DFT results

With B3LYP-D4/C-PCM, we obtain for the transition state in the aqueous cleavage of the Si-Si bond of SiH3-SiH3 (a cluster model of silicon) by HF (no further explicit waters, etchant at 1 mol/L, direct path with no adduct; at this point: Si-F forms, Si-Si breaks and H transfer) an interatomic distance r(Si-Si) for the bond to the departing group of 2.610 Å, an absolute value of the imaginary frequency of 1080 cm-1, a silicon–fluorine separation along the forming bond of 2.328 Å and an entering group–reaction centre–leaving group angle of 77 °.

With B3LYP-D4/C-PCM, we obtain for the second transition state in the aqueous oxidation of the Si-Si bond of SiH(NH2)2-SiH3 (a cluster model of silicon-rich nitride) by HO2⁻ (3 further explicit waters, etchant at 1 mol/L, multistep oxidation; at this point: Si-O forms, Si-Si breaks and O-O breaks) an interatomic distance r(Si-Si) for the bond to the departing group of 2.451 Å and an absolute value of the imaginary frequency of 477 cm-1.

Calculations on the intermediate in the aqueous oxidation of the Si-Si bond of SiH2F-SiH3 (a cluster model of silicon) by H2O2 with F⁻ (3 further explicit waters, etchant at 1 mol/L, its parts already together, multistep oxidation; at this point: adduct) with B3LYP-D4/C-PCM yield an interatomic distance r(Si-Si) for the bond to the departing group of 2.355 Å, a Si–O distance to the incoming group of 1.965 Å and an angle θ between the newly formed bond and the bond to the leaving group (LG) of 90 °.

Calculations on the first intermediate in the aqueous cleavage of the Si-Si bond of SiH2(NH2)-SiH3 (a cluster model of silicon-rich nitride) by HF2⁻ (3 further explicit waters, etchant at 1 mol/L, associative path; at this point: adduct) with B3LYP-D4/C-PCM yield an interatomic distance r(Si-Si) for the bond to the departing group of 2.354 Å, a Si–F distance to the incoming group of 1.777 Å and an angle θ between the newly formed bond and the bond to the leaving group (LG) of 91 °.

Calculations on the gas-phase oxidative addition Mo(C6H6)(CO)2 + Si2H6 → Mo(C6H6)(SiH3)2(CO)2 with ωB97X-D3(BJ) (remark: the path may end in a higher isomer of the product) yield a distance between the formerly bonded Si atoms in the product of 4.60 Å, a Mayer bond index of the former Si–Si bond in the product of 0.00, a distance between the newly bonded Mo and Si atoms in the product of 2.52 Å, a BO_Mayer(Mo–Si) of the new bond in the product of 0.81 and a net atomic charge of Mo in the product from Hirshfeld population analysis of 0.20 e.

With B3LYP-D4/C-PCM, we obtain for the transition state in the aqueous oxidation of the Si-Si bond of SiH(SiH3)2-SiH3 (a cluster model of silicon) by H2O2 with H3O⁺ (3 further explicit waters, etchant at 1 mol/L, its parts already together, one-step oxidation; at this point: 2 Si-O bonds form, Si-Si breaks, O-O breaks and 3 H transfers) an interatomic distance r(Si-Si) for the bond to the departing group of 2.408 Å, an absolute value of the imaginary frequency of 316 cm-1, a silicon–oxygen separation along the forming bond of 2.677 Å and an entering group–reaction centre–leaving group angle of 44 °.

Calculations on the first intermediate in the aqueous cleavage of the Si-Si bond of SiH-Si at a corner of a ten-atom cage cut from silicon and capped with H, as on a (111) face (a cluster model of silicon) by HF2⁻ with NH4⁺ (3 further explicit waters, etchant at 1 mol/L, its parts already together, associative path; at this point: adduct) with B3LYP-D4/C-PCM yield an interatomic distance r(Si-Si) for the bond to the departing group of 2.349 Å, a Si–F distance to the incoming group of 1.891 Å and an angle θ between the newly formed bond and the bond to the leaving group (LG) of 90 °.